formula & symmetry & case & theory & remark & result \\
\hline
Ni3Al3Si & R-3m & - & PBEsol+SOC & - & DOS within ~0.2 eV of E$_F$ 0.335 states/eV per atom \\
CrIrPd6 & P4/mmm & - & AM05 & doubtful & DOS within ~0.2 eV of E$_F$ 1.426 states/eV per atom; spin polarisation near the Fermi level 21.62 %; largest single-site spin moment (m$_{max}$) 2.875 μB \\
Te$_3$Ti & P2$_1$/m & -1.5% strain applied along the [100] axis & v2-sregTM & - & DOS within ~0.2 eV of E$_F$ 0.334 states/eV per atom \\
Hf$_3$In$_2$ & R$\bar{3}$m & at p = 2 GPa & HSE06 & - & DOS within ~0.2 eV of E$_F$ 0.611 states/eV per atom \\
PtReS$_2$Se$_2$ & Pm & - & LDA & - & DOS within ~0.2 eV of E$_F$ 0.574 states/eV per atom \\
Al$_2$As$_3$Ga$_2$N & Cm & - & PBEsol & - & DOS within ~0.2 eV of E$_F$ 0.043 states/eV per atom \\
MnFeCo6 & Cmmm & - & LDA & - & DOS within ~0.2 eV of E$_F$ 1.917 states/eV per atom; largest single-site spin moment (m$_{max}$) 0.001 μB \\
AlCu$_2$Ti & Fm$\bar{3}$m & with the lattice vectors of TiIr$_2$Al & PBEsol & - & DOS within ~0.2 eV of E$_F$ 0.451 states/eV per atom; average v$_F$ 4.737 10⁵ m/s \\